Formula	Case	Method	Remark	Energy of the transition state with respect to the separated reactants [eV]	Barrier height measured from the adsorbed state [eV]	Shift of the transition-state energy by the inhibitor, inhibited less uninhibited surface, each at its best site [eV]
amorphous HfO2 with 6.7 OH per nm²	reaction O-H* + Hf(NMe2)4 → O-Hf(NMe2)3* + HNMe2 (Hf(NMe2)4 = tetrakis(dimethylamido)hafnium) at a full inhibitor layer of p-toluidine (bound by toluidine + OH* → C7H8N* + H2O; 4.2 per nm²), 1.19 nm² cell	HSE06-D3(BJ)//r2SCAN+rVV10	not checked against measurements; from a constrained structure, not a true saddle; one patch of a glass that a learned potential made	5.46	6.17	7.51